{"compound": "SiO2", "space_group": "I-42d", "system": "uniaxially strained by +1% along [110]", "method": "SCAN+rVV10", "calculated energy gap [eV]": 6.4, "observed": "unstrained SiO2 (phase not stated): band gap = 8.95 eV"}
{"compound": "Zn5S3SeTe", "space_group": "Imm2", "method": "revPBE0+SOC", "calculated energy gap [eV]": 2.5}